Computed values

Formula  System  Theory  Remark  Transition level above valence band (+3/+2) [eV]  Transition level above valence band (+2/+1) [eV]  Transition level above valence band (+1/0) [eV]  Transition level above valence band (0/-1) [eV]
an extra Ru atom in borosilicate glass with four B to 15 Si  mean over cells' lowest sites  DD-PBE0 on r2SCAN geometries  not checked against measurements; the glass is a bond-switching model  1.01  3.80  7.00  7.63